DFT results

With r2SCAN+rVV10 on rescaled PBEsol geometries, we obtain for the O adatom on the (111) surface of nickel [No. 225] (unreconstructed, with the A step (close-packed, with a square microfacet), on the vicinal (557) surface with terraces 12.0 Å wide, one O per 7.3 Å of step, with O in the terrace's middle, in an hcp hollow, bonded to 3 Ni of the terrace) (remark: not checked against measurements; a single point with large forces left, so relaxing it would change the energy) a relative energy ΔE with respect to the most favorable terrace site of 0.13 eV. Calculations on the reaction CH3CH2CH3* → CH3CHCH3* + H* on Si/Ti-terminated C54-TiSi2(131) (axes a < b < c) with harmonic transition-state theory on rev-vdW-DF2 (remark: this method missed its lab check on barriers) yield a log₁₀ of the forward rate constant kf (s⁻¹) at 200 °C of 4.5, a log₁₀ of the forward rate constant kf (s⁻¹) at 300 °C of 5.9, a log₁₀ of the forward rate constant kf (s⁻¹) at 400 °C of 6.8, a log10 of the reverse rate constant in s⁻¹ at 300 °C, per site at unit coverages of 8.5 and a log10 of the reaction probability per gas-surface collision at 300 °C of -4.2. Calculations on thiophene adsorbed on Co(0001), with a full layer of H in fcc hollows (coverage 1.19 per nm², intact) with r2SCAN+rVV10 (remark: at best metastable, as a reacted form is lower in r2SCAN+rVV10) yield a shortest adsorbate-surface S(ads)···Co(surf) contact (non-bonded) of 3.82 Å. Calculations on the reaction Co(Me-amd)2* + H* → Co(Me-amd)* + HMe-amd* on Al/Co-terminated CoAl(110) (HMe-amd: N,N'-dimethylacetamidine, Me-amd: N,N'-dimethylacetamidinate) with rev-vdW-DF2 (remark: this method puts whole depositions too far uphill) yield a reaction energy with each species adsorbed separately of 0.52 eV. Calculations on intact adsorbed XeF2 on a-Al2O3 with OH coverage of 7.2 nm⁻² (coverage 0.90 per nm²) with r2SCAN on r2SCAN+rVV10 geometries (remark: one small patch, and a learned potential made the glass; the surface is metastable, as it has a lower form; at best metastable, as a reacted form is lower) yield a ΔE_vac relative to the adsorbate-free surface of -0.38 eV. With CCSD(T)//PBE0-D3(BJ), we obtain for the gas-phase reaction RhCl(PF3)2 → Rh(PF3)2 + Cl (remark: not checked against measurements) a BDE at 298 K of 364.5 kJ mol⁻¹. Calculations on one HF molecule in phosphorus-doped oxide (PSG) with 1 P per 8 Si (Si32P4O74 cell) with transition-state theory on rev-vdW-DF2 on r2SCAN+rVV10 geometries (remark: not checked against measurements; the glass is a bond-switching model; may hold only below about 10^-1 Pa; uncertain by an order of magnitude or more; a real film may be far more permeable; in some cells a lower path may be missing) yield a log₁₀[P/(mol m⁻¹ s⁻¹ Pa⁻¹)] for the dilute gas at 25 °C, 5-cell median of -15.9. Calculations on a Ga-on-W substitution (Ga(W)) in 2H-tungsten diselenide with r2SCAN+rVV10 (remark: this charge state isn't settled) yield a Bader charge on Ga for defect charge state q = -1 of 1.08 e. With ωB97M-V//PBE0-D3(BJ), we obtain for the gas-phase reaction Sn(tBu)(NMe2)3 → Sn(tBu)(NMe2)2 + NMe2 (remark: not checked against measurements) a BDE at 298 K of 244.1 kJ mol⁻¹, a Gibbs free energy change of the reaction at 298 K and 1 bar of 184 kJ mol⁻¹, a Gibbs free energy change of the reaction at 500 K and 1 bar of 142 kJ mol⁻¹ and a Gibbs free energy change of the reaction at 700 K and 1 bar of 100 kJ mol⁻¹. With TASK on r2SCAN geometries, we obtain for InGaZnO4 in the R3m structure with 11.1% Zr occupancy of the Zn positions (dopant density 1.4×10²¹ cm⁻³) (crystal with Ga and Zn in separate layers, periodic array of neutral dopants, at the undoped r2SCAN lattice, no spin-orbit coupling) (remark: not checked against measurements) a calculated forbidden energy gap of the dopant-free host of 2.671 eV. With RPBE//r2SCAN+rVV10, we obtain for the removal of one surface atom as MoF6(g) on F-covered Mo(100) at a coverage of 7.6 F atoms/nm², starting from the clean surface (0.79 nm² cell) (remark: not checked against measurements; an upper bound; r2SCAN+rVV10's magnetism here may be an artefact) an energy required for removal at the least strongly held site found, any ligands being taken from the surface of 7.11 eV. Calculations on gaseous Ga(EtCp)Me (name: (ethylcyclopentadienyl)(methyl)gallium) with PBE0-D3(BJ)//ωB97X-D3(BJ) (remark: not checked against measurements) yield a vertical IP of 6.68 eV, an IP_ad of 5.18 eV, an electron affinity (vertical) of 0.69 eV, an AEA with rearrangement upon electron attachment of 1.56 eV and a vertical detachment energy of the rearranged anion of 2.21 eV.